(11-20) CdHgSeTe surface (R3m, no. 160), 8.9 Å thin film
functional: HSE
calculated smallest direct gap: 1.595 eV

Pd6AuSb2 (C2/m), (010) surface, 8.3 Å film
functional: r²SCAN
work function: 4.8 eV